Task: estimate the r2SCAN result for CsCl-type MgAu (biaxial ε_∥ = +0.75%, (001) plane).
Answer: density 10.46 g/cm³, mean distance to the nearest neighbour 2.836 Å, shortest distance from Au to its first shell of neighbours 2.836 Å, longest distance from Au to its first shell of neighbours 2.836 Å and strain normal to the (001) plane -1.178 %

Task: estimate the r2SCAN result for V3C2 (space group R-3c).
Answer: density 5.776 g/cm³, mean distance to the nearest neighbour 1.995 Å, lattice constant a 5.060 Å, lattice constant c 13.75 Å and mean distance from the V site to its 4 nearest neighbours 2.031 Å

Q: What does r2SCAN give for Ca4Sn2SeO7 (space group Pm)?
A: The density is 4.793 g/cm³, the mean distance to the nearest neighbour is 2.200 Å, the lattice constant a is 5.982 Å, the lattice constant b is 3.367 Å, the lattice constant c is 10.12 Å and the β of the conventional cell is 91.13 °.

Task: estimate the r2SCAN+rVV10 result for PbBi2S4 (space group R-3m).
Answer: density 6.836 g/cm³, mean distance to the nearest neighbour 2.822 Å, lattice constant a 4.062 Å, lattice constant c 38.43 Å and mean distance from the Pb site to its 6 nearest neighbours 2.945 Å
In the lab, PbBi2S4 (galenabismuthite, Pnma) shows a density of 7.04 g/cm³ (298 K, specific gravity).

Task: estimate the r2SCAN result for SnPdPt₂ (space group P4/mmm).
Answer: density 15.79 g/cm³, mean distance to the nearest neighbour 2.838 Å, lattice constant a 4.014 Å, lattice constant c 4.018 Å and mean distance from the Sn site to its 12 nearest neighbours 2.839 Å

Q: What does r2SCAN give for LaCuGaAl2 (space group Imm2)?
A: The density is 5.589 g/cm³, the mean distance to the nearest neighbour is 2.598 Å, the lattice constant a is 4.271 Å, the lattice constant b is 4.306 Å, the lattice constant c is 10.54 Å and the mean distance from the Cu site to its 5 nearest neighbours is 2.461 Å.

Q: What does r2SCAN give for AuNiTe2 (space group R-3m)?
A: The density is 9.987 g/cm³, the mean distance to the nearest neighbour is 2.702 Å, the lattice constant a is 3.848 Å, the lattice constant c is 19.87 Å and the mean distance from the Au site to its 6 nearest neighbours is 2.931 Å.

Q: What does r2SCAN give for CdSe (space group R3m)?
A: The density is 5.507 g/cm³, the mean distance to the nearest neighbour is 2.656 Å, the lattice constant a is 4.339 Å, the lattice constant c is 42.48 Å and the mean distance from the Se site to its 4 nearest neighbours is 2.656 Å.
In the lab, CdSe (hexagonal, P63mc) shows a density of 5.67 g/cm³.

Q: What does r2SCAN give for InVZrC (space group P3̄m1)?
A: The density is 7.009 g/cm³, the mean distance to the nearest neighbour is 2.367 Å, the lattice constant a is 3.231 Å, the lattice constant c is 14.09 Å and the mean distance from the Zr site to its 3 nearest neighbours is 2.260 Å.

Q: What does r2SCAN give for ZnTeO₄ (space group P2/c)?
A: The density is 6.377 g/cm³, the mean distance to the nearest neighbour is 1.916 Å, the lattice constant a is 4.702 Å, the lattice constant b is 5.660 Å, the lattice constant c is 5.042 Å and the β of the conventional cell is 94.14 °.

Q: What does r2SCAN give for PdRuGe₂ (space group P4/mmm)?
A: The density is 10.05 g/cm³, the mean distance to the nearest neighbour is 2.642 Å, the lattice constant a is 3.003 Å, the lattice constant c is 6.465 Å and the mean distance from the Pd site to its 8 nearest neighbours is 2.724 Å.

Task: estimate the r2SCAN result for Ca₂GeSe₃ (space group P3̄m1).
Answer: density 4.288 g/cm³, mean distance to the nearest neighbour 2.915 Å, lattice constant a 4.141 Å, lattice constant c 10.16 Å and mean distance from the Ge site to its 6 nearest neighbours 2.879 Å